a-InGaZnO4 (cooling rate 3 K/ps), O atom (bonded to 1 In, 1 Ga and 1 Zn; 3.08 Å from the defect) at an O vacancy holding one H (charge -1; as H on metal; the missing O was bonded to 1 In, 1 Ga and 2 Zn; nearest metals Ga at 1.2 Å, Ga at 1.7 Å, Ga at 2.8 Å, Zn at 3.0 Å and In at 3.3 Å); HSE06 on r²SCAN geometries (remark: such values missed their lab check; a learned potential made the glass; it may ionize in a larger cell; metals trap two of the electrons, and in HSE06 such forms are almost never as stable as charge +1); ¹⁷O quadrupole coupling constant (C_Q) 5.46 MHz
gas-phase dissociative electron attachment e⁻ + InMe2(acac) → InMe(acac) + CH3⁻, acac: acetylacetonato; PBE0-D3(BJ)//ωB97X-D3(BJ) (remark: not checked against measurements); thermochemical threshold at 0 K 2.79 eV
5-layer stack of MoS2 in AbA CaC BcB CaC AbA stacking, stacking notation starts at the bottom, capitals mark anions; LDA (remark: not checked against measurements); lattice const. (fixed to the 1L value) 3.120 Å; electrostatic potential of the top vacuum region relative to the bottom one 0.0 mV; out-of-plane dipole moment per unit area P_2D (positive upward) 0.000 pC/m
amorphous SiO2 surface with 4.1 OH groups per nm², band of the Si-O stretch of O bonded to Hf and Si (mixed with the Si-O stretch of OH bonded to Si; motion of the slab's own bonds; one mode per cell) at the reacting site before the step O-H* + O-Hf(C5H5)(NMe2)2* → (O)2Hf(C5H5)(NMe2)* + HNMe2 (earlier: HfCp(NMe2)3 binds at O-H and loses NMe2 as HNMe2), cell covering 1.5 square nanometres; r²SCAN+rVV10 (remark: not checked against measurements; one small patch, and a learned potential made the glass); infrared band strength per cell for out-of-plane polarisation 23 km/mol
wz-Ga0.75Sc0.25N with a cation-site Lu concentration of 12.5%, σ = 0, monodomain, single SQS configuration, Ga30Sc12Lu6N48; PBEsol (remark: the same calculation in r2SCAN+rVV10 missed its lab check); piezoelectric coefficient d33 23.0 pm/V; piezoelectric coefficient d31 -8.6 pm/V; piezoelectric coefficient d15 -3.1 pm/V; piezoelectric strain coefficient d33,f of a laterally clamped film, along c 11.91 pm/V
ZrO2 in the tetragonal P42/nmc structure with Al replacing 6.25% of the cations, charge-balanced by vacancies on 1.56% of the O sites, zero pressure, one Zr30Al2O63 SQS; HSE06 (remark: not checked against measurements); calculated band gap (counting any defect levels) 5.46 eV
Fe in place of Ti paired with a vacancy of O at the head-to-tail 90° domain wall on (101) in tetragonal PbTiO3, charge +1, defect at (0.5, 0.5, 0.5) and (0, 0.5, 0.5) of the non-polar parent's cell, one defect per 89 Å² of wall; r²SCAN+rVV10 (remark: not checked against measurements; the periodic cell distorts the wall's potential step; uncorrected for its images' field, which can attract the wall); domain-wall binding energy of the defect (positive = bound) 0.120 eV; absolute value of the defect energy difference between the two domains 0.139 eV
wurtzite GaN with Gd on 41.7% of the cation sites, stress-free, one quasi-random Ga28Gd20N48 cell, uniform polarization reversal through the layered hexagonal structure; PBEsol (remark: not checked against measurements); switching barrier E_b 186.3 meV per formula unit; reaction energy of polarization switching, E_final − E_initial, without dopant rearrangement -8.5 meV per formula unit